First-principles data

DFT-PBE predicts that RhCuAl2 [P4/mmm, No. 123] has a volume of 13.5 Å³/atom.